Relaxed structures from a DFT study of Ga on P's site at the B core of the 30° Shockley partial in BP (F-43m)

They can include metastable forms and reference structures, such as a clean host or a free molecule. Learned potentials proposed many of the starting structures, and made any amorphous part.

The defect in the perfect supercell (B288GaP287, charge +1, net moment 3 μB), relaxed in r2SCAN:
576
Lattice="16.6672 -15.714 0 16.6672 15.714 0 0 0 12.8304" pbc="T T T"
P 16.667 -13.748 0
B 18.519 -13.094 0
P 12.964 -11.129 0
P 18.518 -11.131 0
B 14.815 -10.475 0
B 20.37 -10.477 0
P 9.26 -8.511 0
P 14.815 -8.511 0
P 20.369 -8.513 0
B 11.112 -7.857 0
B 16.667 -7.857 0
B 22.221 -7.858 0
P 11.112 -5.892 0
P 16.666 -5.893 0
P 22.213 -5.894 0.002
B 7.408 -5.238 0
B 12.963 -5.238 0
B 18.517 -5.238 0
B 24.058 -5.236 0.01
P 7.408 -3.274 0
P 12.963 -3.274 0
P 18.518 -3.274 0
P 24.072 -3.271 -0.001
P 29.632 -3.27 0.002
B 3.706 -2.618 0.001
B 9.26 -2.62 0
B 14.815 -2.62 0
B 20.369 -2.618 0
B 25.919 -2.6 0.012
P 3.704 -0.655 0
P 9.259 -0.656 0
P 14.816 -0.656 0
P 20.37 -0.654 0
P 31.483 -0.652 0.001
P 25.924 -0.642 0.003
B 0.001 0.002 0.001
B 5.556 -0.001 0
B 11.111 -0.003 0
B 16.667 -0.001 0
B 22.221 0.002 0
B 27.779 0.004 0.001
P 5.555 1.964 0
P 11.112 1.962 0.001
P 16.668 1.963 0
P 22.222 1.966 0
P 27.779 1.968 0
B 7.407 2.617 0
B 12.965 2.611 0.002
B 18.519 2.619 0
B 24.074 2.621 0
B 29.631 2.621 0
P 7.406 4.582 0
P 12.968 4.575 0.006
P 18.52 4.583 0
P 24.075 4.585 0
B 9.258 5.235 0.001
B 14.817 5.236 0
B 20.371 5.238 0
B 25.927 5.239 0
P 9.258 7.2 0
P 14.817 7.201 0.001
P 20.372 7.202 0
B 16.669 7.856 0.001
B 22.223 7.857 0
P 11.113 9.822 0.006
P 16.676 9.82 0.007
P 22.224 9.821 0
B 12.965 10.482 0.001
B 18.526 10.477 0.003
P 18.521 12.441 0.002
B 14.817 13.098 0.002
B 15.742 -13.094 1.604
P 15.741 -11.13 1.604
P 21.296 -11.131 1.604
B 12.037 -10.475 1.604
B 17.593 -10.476 1.604
P 12.037 -8.511 1.604
P 17.592 -8.512 1.604
P 23.147 -8.513 1.604
B 8.334 -7.857 1.604
B 13.889 -7.857 1.604
B 19.444 -7.857 1.604
P 8.334 -5.893 1.604
P 13.889 -5.893 1.604
P 19.441 -5.894 1.605
P 25 -5.894 1.603
B 10.186 -5.239 1.604
B 15.74 -5.238 1.603
B 21.29 -5.237 1.606
B 26.849 -5.235 1.617
P 4.631 -3.274 1.604
P 10.185 -3.274 1.604
P 15.741 -3.274 1.604
P 21.294 -3.273 1.604
P 26.854 -3.271 1.603
B 6.482 -2.619 1.604
B 12.037 -2.62 1.604
B 17.592 -2.619 1.603
B 23.145 -2.616 1.605
B 28.706 -2.615 1.605
P 0.927 -0.654 1.604
P 6.482 -0.655 1.604
P 12.038 -0.656 1.604
P 17.593 -0.655 1.604
P 23.148 -0.652 1.604
P 28.705 -0.651 1.605
B 2.778 0.001 1.604
B 8.334 -0.001 1.604
B 13.89 -0.003 1.604
B 19.444 0 1.604
B 24.997 0.007 1.607
B 30.557 0.002 1.605
P 2.778 1.964 1.604
P 8.333 1.963 1.604
P 13.891 1.961 1.605
P 19.445 1.965 1.604
P 25 1.97 1.605
P 30.557 1.967 1.604
B 4.63 2.619 1.604
B 10.185 2.617 1.604
B 15.742 2.618 1.604
B 21.296 2.62 1.604
B 26.852 2.621 1.604
P 10.185 4.581 1.604
P 15.743 4.582 1.605
P 21.297 4.584 1.604
P 26.853 4.585 1.604
B 6.48 5.237 1.604
B 12.037 5.235 1.604
B 17.594 5.237 1.604
B 23.149 5.239 1.604
P 12.038 7.201 1.603
P 17.595 7.201 1.605
P 23.149 7.203 1.604
B 8.332 7.855 1.604
B 13.889 7.858 1.603
B 19.446 7.857 1.604
P 13.891 9.822 1.605
P 19.449 9.821 1.606
B 15.743 10.477 1.605
B 21.299 10.476 1.605
P 15.743 12.442 1.605
B 17.595 13.096 1.605
P 16.667 -13.749 3.208
B 18.519 -13.095 3.208
P 12.963 -11.129 3.208
P 18.518 -11.131 3.208
B 14.815 -10.475 3.208
B 20.37 -10.476 3.207
P 9.26 -8.511 3.208
P 14.815 -8.511 3.208
P 20.369 -8.513 3.207
B 11.112 -7.857 3.208
B 16.666 -7.857 3.208
B 22.221 -7.858 3.207
P 11.112 -5.893 3.208
P 16.665 -5.893 3.208
P 22.219 -5.894 3.207
B 7.409 -5.238 3.208
B 12.963 -5.238 3.208
B 18.515 -5.238 3.208
B 24.07 -5.238 3.207
P 7.408 -3.274 3.208
P 12.963 -3.275 3.208
P 18.517 -3.274 3.208
P 24.075 -3.274 3.208
P 29.632 -3.272 3.208
B 3.705 -2.619 3.208
B 9.26 -2.62 3.208
B 14.815 -2.621 3.208
B 20.368 -2.618 3.208
B 25.925 -2.615 3.208
P 3.704 -0.655 3.208
P 9.26 -0.656 3.207
P 14.816 -0.657 3.207
P 20.37 -0.654 3.208
P 31.483 -0.653 3.208
P 25.927 -0.65 3.208
B 0.001 0.001 3.208
B 5.556 0 3.208
B 11.111 -0.002 3.207
B 16.667 -0.001 3.207
B 22.221 0.002 3.208
B 27.779 0.003 3.208
P 5.555 1.964 3.207
P 11.112 1.962 3.207
P 16.668 1.963 3.207
P 22.222 1.966 3.208
P 27.779 1.967 3.208
B 7.407 2.618 3.207
B 12.963 2.617 3.207
B 18.519 2.619 3.208
B 24.073 2.623 3.208
B 29.631 2.621 3.208
P 7.407 4.582 3.207
P 12.964 4.581 3.207
P 18.52 4.583 3.208
P 24.075 4.586 3.208
B 9.259 5.236 3.207
B 14.815 5.238 3.207
B 20.372 5.238 3.208
B 25.927 5.239 3.208
P 9.259 7.201 3.207
P 14.816 7.202 3.208
P 20.372 7.202 3.208
B 11.11 7.856 3.207
B 16.667 7.857 3.208
B 22.224 7.857 3.208
P 11.115 9.819 3.208
P 16.669 9.821 3.208
P 22.225 9.821 3.208
B 12.964 10.478 3.208
B 18.521 10.477 3.208
P 18.52 12.441 3.208
B 14.816 13.097 3.208
B 15.741 -13.094 4.811
P 15.741 -11.13 4.811
P 21.296 -11.131 4.811
B 12.037 -10.475 4.811
B 17.593 -10.476 4.811
P 12.037 -8.511 4.811
P 17.592 -8.512 4.811
P 23.147 -8.513 4.811
B 8.334 -7.857 4.811
B 13.889 -7.857 4.811
B 19.443 -7.857 4.811
P 8.334 -5.893 4.811
P 13.889 -5.893 4.811
P 19.44 -5.894 4.81
P 24.999 -5.895 4.811
B 10.186 -5.239 4.811
B 15.74 -5.238 4.812
B 21.29 -5.237 4.808
B 26.848 -5.235 4.798
P 4.631 -3.274 4.811
P 10.186 -3.274 4.811
P 15.741 -3.275 4.811
P 21.294 -3.273 4.811
P 26.854 -3.271 4.812
B 6.482 -2.619 4.811
B 12.037 -2.62 4.811
B 17.592 -2.619 4.811
B 23.145 -2.617 4.809
B 28.705 -2.616 4.811
P 0.927 -0.654 4.811
P 6.482 -0.655 4.811
P 12.038 -0.656 4.811
P 17.593 -0.655 4.811
P 23.148 -0.652 4.811
P 28.705 -0.652 4.811
B 2.778 0.001 4.811
B 8.334 -0.001 4.811
B 13.89 -0.003 4.811
B 19.444 0 4.811
B 24.998 0.006 4.809
B 30.557 0.002 4.811
P 2.778 1.964 4.811
P 8.333 1.963 4.811
P 13.891 1.96 4.809
P 19.445 1.964 4.811
P 25 1.97 4.811
P 30.557 1.966 4.811
B 4.63 2.619 4.811
B 10.185 2.617 4.811
B 15.742 2.618 4.811
B 21.296 2.62 4.811
B 26.852 2.621 4.811
P 10.185 4.581 4.81
P 15.743 4.582 4.81
P 21.297 4.584 4.811
P 26.853 4.585 4.811
B 6.48 5.237 4.811
B 12.037 5.235 4.811
B 17.594 5.237 4.811
B 23.149 5.239 4.812
P 12.038 7.2 4.811
P 17.595 7.201 4.811
P 23.149 7.203 4.811
B 8.331 7.855 4.81
B 13.888 7.857 4.813
B 19.446 7.857 4.811
P 13.891 9.822 4.812
P 19.449 9.821 4.81
B 15.743 10.477 4.811
B 21.299 10.476 4.811
P 15.743 12.441 4.811
B 17.595 13.096 4.811
P 16.667 -13.748 6.415
B 18.519 -13.095 6.415
P 12.964 -11.129 6.415
P 18.518 -11.131 6.415
B 14.815 -10.475 6.415
B 20.37 -10.477 6.415
P 9.26 -8.511 6.415
P 14.815 -8.511 6.415
P 20.369 -8.513 6.415
B 11.112 -7.857 6.415
B 16.667 -7.857 6.415
B 22.22 -7.858 6.414
P 11.112 -5.892 6.415
P 16.666 -5.893 6.415
P 22.212 -5.894 6.412
B 7.408 -5.238 6.415
B 12.963 -5.238 6.415
B 18.517 -5.238 6.415
B 24.056 -5.236 6.403
P 7.408 -3.274 6.415
P 12.963 -3.274 6.415
P 18.518 -3.274 6.415
P 24.072 -3.272 6.416
P 29.632 -3.271 6.415
B 3.706 -2.618 6.415
B 9.26 -2.62 6.415
B 14.815 -2.62 6.415
B 20.369 -2.618 6.415
B 25.919 -2.602 6.404
P 3.704 -0.655 6.415
P 9.259 -0.656 6.415
P 14.816 -0.656 6.415
P 20.37 -0.654 6.415
P 31.483 -0.652 6.415
P 25.925 -0.643 6.412
B 0.001 0.002 6.415
B 5.556 0 6.415
B 11.111 -0.003 6.415
B 16.667 0 6.415
B 22.221 0.001 6.415
B 27.779 0.003 6.415
P 5.555 1.964 6.415
P 11.112 1.962 6.413
P 16.668 1.964 6.415
P 22.222 1.966 6.415
P 27.779 1.968 6.415
B 7.407 2.617 6.414
B 12.965 2.611 6.412
B 18.519 2.619 6.415
B 24.074 2.621 6.415
B 29.631 2.621 6.415
P 7.406 4.582 6.414
P 12.968 4.574 6.408
P 18.52 4.583 6.415
P 24.075 4.585 6.415
B 9.258 5.235 6.413
B 14.816 5.236 6.414
B 20.371 5.238 6.415
B 25.927 5.239 6.415
P 9.258 7.2 6.413
P 14.817 7.201 6.415
P 20.372 7.202 6.415
B 11.107 7.853 6.416
B 16.669 7.856 6.415
B 22.223 7.857 6.415
P 11.111 9.82 6.41
P 16.675 9.82 6.41
P 22.224 9.821 6.415
B 12.963 10.481 6.417
B 18.526 10.477 6.413
P 18.521 12.441 6.414
B 14.817 13.098 6.414
B 26.775 -5.183 7.895
B 15.742 -13.094 8.019
P 15.741 -11.129 8.019
P 21.295 -11.131 8.018
B 12.037 -10.475 8.019
B 17.593 -10.475 8.019
P 12.037 -8.511 8.019
P 17.593 -8.511 8.019
P 23.147 -8.513 8.018
B 8.334 -7.857 8.019
B 13.889 -7.857 8.019
B 19.445 -7.857 8.019
P 8.334 -5.892 8.019
P 13.889 -5.893 8.019
P 19.442 -5.893 8.019
P 24.989 -5.893 8.014
B 10.186 -5.239 8.019
B 15.741 -5.238 8.019
B 21.294 -5.237 8.018
P 4.63 -3.274 8.019
P 10.185 -3.274 8.019
P 15.741 -3.274 8.019
P 21.295 -3.273 8.019
P 26.848 -3.262 8.015
B 6.482 -2.62 8.019
B 12.037 -2.62 8.019
B 17.592 -2.619 8.019
B 23.145 -2.616 8.019
B 28.706 -2.618 8.016
P 0.927 -0.653 8.019
P 6.481 -0.656 8.019
P 12.037 -0.655 8.019
P 17.593 -0.655 8.019
P 23.147 -0.652 8.019
P 28.705 -0.652 8.019
B 2.779 0.001 8.019
B 8.333 -0.003 8.018
B 13.89 -0.003 8.019
B 19.444 0 8.019
B 24.999 0.003 8.019
B 30.558 0.003 8.019
P 2.778 1.965 8.019
P 8.332 1.962 8.018
P 13.891 1.962 8.018
P 19.445 1.965 8.019
P 25 1.968 8.019
P 30.557 1.967 8.019
B 4.63 2.618 8.018
B 10.185 2.613 8.018
B 15.742 2.617 8.019
B 21.297 2.62 8.019
B 26.852 2.62 8.019
P 10.184 4.58 8.017
P 15.743 4.582 8.018
P 21.297 4.584 8.019
P 26.853 4.585 8.019
B 6.48 5.236 8.018
B 12.043 5.216 8.009
B 17.594 5.237 8.019
B 23.149 5.239 8.019
P 12.041 7.188 8.014
P 17.595 7.201 8.019
P 23.149 7.203 8.019
B 8.335 7.854 8.015
B 13.891 7.854 8.022
B 19.447 7.857 8.019
P 13.898 9.821 8.015
P 19.447 9.821 8.018
B 15.76 10.478 8.012
B 21.299 10.476 8.019
P 15.742 12.442 8.018
B 17.597 13.097 8.018
P 16.669 -13.745 9.623
B 18.521 -13.093 9.623
P 12.963 -11.129 9.623
P 18.519 -11.129 9.623
B 14.815 -10.476 9.623
B 20.371 -10.476 9.623
P 9.26 -8.511 9.623
P 14.815 -8.511 9.623
P 20.37 -8.512 9.623
B 11.111 -7.857 9.623
B 16.667 -7.857 9.623
B 22.224 -7.856 9.622
P 11.111 -5.892 9.623
P 16.666 -5.893 9.623
P 22.22 -5.892 9.623
B 7.408 -5.238 9.623
B 12.963 -5.238 9.623
B 18.517 -5.238 9.623
B 24.072 -5.232 9.622
P 7.407 -3.274 9.623
P 12.963 -3.274 9.623
P 18.518 -3.274 9.623
P 24.071 -3.271 9.623
P 29.637 -3.262 9.624
B 3.705 -2.619 9.623
B 9.26 -2.62 9.623
B 14.815 -2.62 9.623
B 20.369 -2.618 9.623
B 25.921 -2.617 9.623
P 3.703 -0.655 9.623
P 9.259 -0.655 9.623
P 14.816 -0.656 9.623
P 20.37 -0.654 9.623
P 25.925 -0.651 9.623
P 31.486 -0.644 9.623
B 0.005 0.005 9.623
B 5.555 -0.003 9.623
B 11.111 -0.002 9.623
B 16.667 -0.001 9.623
B 22.221 0.002 9.623
B 27.778 0 9.623
P 5.553 1.961 9.623
P 11.111 1.964 9.622
P 16.668 1.963 9.623
P 22.222 1.966 9.623
P 27.779 1.966 9.623
B 7.404 2.611 9.623
B 12.965 2.613 9.623
B 18.519 2.619 9.623
B 24.074 2.621 9.623
B 29.631 2.62 9.623
P 7.4 4.575 9.622
P 12.966 4.58 9.622
P 18.52 4.583 9.623
P 24.075 4.585 9.623
B 9.249 5.217 9.622
B 14.818 5.235 9.623
B 20.371 5.238 9.623
B 25.927 5.239 9.623
P 9.255 7.19 9.621
P 14.818 7.2 9.623
P 20.372 7.202 9.623
B 11.113 7.704 9.62
B 16.67 7.855 9.623
B 22.224 7.857 9.623
Ga 11.113 9.809 9.621
P 16.67 9.819 9.623
P 22.224 9.821 9.623
B 13.111 10.531 9.627
B 18.524 10.476 9.623
P 18.518 12.44 9.623
B 14.83 13.111 9.623
B 15.742 -13.093 11.227
P 15.741 -11.129 11.227
P 21.295 -11.131 11.227
B 12.037 -10.475 11.227
B 17.593 -10.475 11.227
P 12.037 -8.511 11.227
P 17.593 -8.512 11.226
P 23.148 -8.512 11.226
B 8.334 -7.857 11.227
B 13.889 -7.857 11.227
B 19.445 -7.857 11.226
P 8.334 -5.892 11.227
P 13.889 -5.892 11.226
P 19.443 -5.893 11.226
P 24.992 -5.892 11.229
B 10.186 -5.239 11.227
B 15.741 -5.238 11.226
B 21.294 -5.237 11.226
P 4.63 -3.274 11.227
P 10.185 -3.274 11.226
P 15.741 -3.274 11.227
P 21.295 -3.273 11.227
P 26.849 -3.259 11.232
B 6.482 -2.62 11.227
B 12.037 -2.62 11.226
B 17.592 -2.619 11.226
B 23.145 -2.616 11.226
B 28.707 -2.617 11.231
P 0.927 -0.653 11.227
P 6.481 -0.656 11.227
P 12.037 -0.655 11.227
P 17.593 -0.655 11.227
P 23.147 -0.652 11.227
P 28.705 -0.651 11.227
B 2.779 0.001 11.227
B 8.333 -0.003 11.227
B 13.89 -0.003 11.226
B 19.444 0 11.226
B 24.999 0.004 11.227
B 30.558 0.003 11.228
P 2.777 1.965 11.227
P 8.332 1.962 11.227
P 13.891 1.962 11.227
P 19.445 1.964 11.227
P 25 1.968 11.226
P 30.557 1.968 11.227
B 4.63 2.618 11.227
B 10.185 2.613 11.227
B 15.742 2.617 11.227
B 21.297 2.62 11.227
B 26.852 2.62 11.227
P 10.184 4.58 11.228
P 15.743 4.582 11.227
P 21.297 4.584 11.227
P 26.853 4.585 11.226
B 6.481 5.236 11.227
B 12.043 5.217 11.234
B 17.594 5.237 11.227
B 23.149 5.239 11.227
P 12.041 7.19 11.229
P 17.595 7.201 11.227
P 23.149 7.203 11.227
B 8.336 7.854 11.228
B 13.892 7.854 11.223
B 19.447 7.856 11.227
P 13.901 9.821 11.233
P 19.447 9.82 11.228
B 15.762 10.478 11.235
B 21.299 10.476 11.227
P 15.742 12.442 11.229
B 17.597 13.097 11.228
B 26.779 -5.178 11.351
B 11.108 7.854 12.828
